| crystal | symmetry | case | method | remark | net spin magnetization integrated over the cell [μB] | largest atomic spin magnetic moment [μB] |
|---|---|---|---|---|---|---|
| hexagonal MoCrS4 | P-6m2 | neutral Cr-on-S antisite defect (next to 3 Cr), 24-atom cell | rVV10 | doubtful | 5.997 | 3.911 |
| hexagonal BaBe3O4 | P-62c | neutral Be monovacancy (4-fold site), 64-atom cell | PBE+D3(BJ) | - | 2 | 0.270 |
| GeBiSbSe4 | - | Sn dopant on a Sb site in a sheet, 1 in 4 | GGA-PBE | doubtful: the moment doesn't fit the electron count, so bands are partly filled on this k-mesh | 0.778 | 0.071 |
| hexagonal MgS (magnesium monosulfide) | P6_3mc | Sb dopant on a S site (site 3 of 4), 3.12% Sb | GGA-PBEsol | doubtful: the moment doesn't fit the electron count, so bands are partly filled on this k-mesh | 0.778 | 0.221 |